Simulation summary

formula & space group & theory & result \\
\hline
NaMg2V3O10 & P-1 & DFT (r2SCAN) & elastic constant (C24) 3.0 GPa; elastic constant (C25) -4.8 GPa; elastic constant (C26) -14.4 GPa; elastic constant (C34) 2.7 GPa; elastic constant (C35) -6.9 GPa; elastic constant (C36) -0.4 GPa \\
La₂Ir₂Cu & Immm, no. 71 & DFT (r2SCAN) & elastic constant (C11) 165 GPa; elastic constant (C12) 95.0 GPa; elastic constant (C13) 83.2 GPa; elastic constant (C22) 171 GPa; elastic constant (C23) 72.2 GPa; elastic constant (C33) 169 GPa \\